Within DFT-PBEsol, Sc₂NS [R3̄m] is found to have a resistivity times mean free path, ρλ (mean over directions) of 14.07 10⁻¹⁶ Ω m², a resistivity times mean free path, ρλ (in the basal plane) of 11.69 10⁻¹⁶ Ω m², a resistivity times mean free path, ρλ (along c) of 23.79 10⁻¹⁶ Ω m², a Poisson's ratio (Hill average) of 0.213, a longitudinal speed of sound in a polycrystal of 8.465 km/s and a transverse speed of sound in a polycrystal of 5.112 km/s.

Within DFT-PBEsol, RuRh₂Ag [P4/mmm] is found to have a resistivity times mean free path, ρλ (mean over directions) of 6.206 10⁻¹⁶ Ω m², a resistivity times mean free path, ρλ (in the basal plane) of 5.264 10⁻¹⁶ Ω m², a resistivity times mean free path, ρλ (along c) of 9.660 10⁻¹⁶ Ω m², a Poisson's ratio (Hill average) of 0.281, a longitudinal speed of sound in a polycrystal of 5.678 km/s and a transverse speed of sound in a polycrystal of 3.133 km/s.

Within DFT-PBEsol, MgY₂Ag [P4mm] is found to have a resistivity times mean free path, ρλ (mean over directions) of 11.98 10⁻¹⁶ Ω m², a resistivity times mean free path, ρλ (in the basal plane) of 10.74 10⁻¹⁶ Ω m², a resistivity times mean free path, ρλ (along c) of 15.56 10⁻¹⁶ Ω m², a Poisson's ratio (Hill average) of 0.332, a longitudinal speed of sound in a polycrystal of 3.870 km/s and a transverse speed of sound in a polycrystal of 1.940 km/s.

ScPd₂Ga [P4/mmm] was studied in DFT-PBEsol, where its resistivity times mean free path, ρλ (mean over directions) equals 10.67 10⁻¹⁶ Ω m², its resistivity times mean free path, ρλ (in the basal plane) equals 10.51 10⁻¹⁶ Ω m², its resistivity times mean free path, ρλ (along c) equals 11.01 10⁻¹⁶ Ω m², its Poisson's ratio (Hill average) equals 0.384, its longitudinal speed of sound in a polycrystal equals 4.683 km/s and its transverse speed of sound in a polycrystal equals 2.036 km/s.